## cubic tantalum (Ta) (Im-3m), compressive loading in the [100] direction, uniaxial stress state
DFT-PBEsol results
true compressive stress at 12% compression: 18.1 GPa
true compressive stress at 14% compression: 24.4 GPa
true compressive stress at 16% compression: 30.7 GPa
true compressive stress at 16.8% compression: 32.2 GPa
true compressive stress at 17.5% compression: 32.5 GPa
true compressive stress at 18% compression: 31.9 GPa

## Al (Fm-3m), in compression along [100], other stresses relaxed
DFT-PBEsol results
true compressive stress at 0.8% compression: 0.60 GPa
true compressive stress at 2% compression: 1.54 GPa
true compressive stress at 4% compression: 3.22 GPa
true compressive stress at 6% compression: 4.87 GPa
true compressive stress at 8% compression: 6.47 GPa
true compressive stress at 10% compression: 7.92 GPa